Calculated properties

Compound	Case	Theory	Remark	Energy with respect to the monoclinic-phase film [meV per formula unit]
P42/nmc tetragonal Hf0.5Zr0.5O2 containing 6.25% silicon on the metal sites	lattice-matched to the polar phase's (111) plane under +2% biaxial strain, own minimum-energy orientation, cation disorder from a single Hf15Zr15Si2O64 SQS	r2SCAN+rVV10	this method missed its lab check; the tetragonal cell is distorted, and is tetragonal only on average	-44.6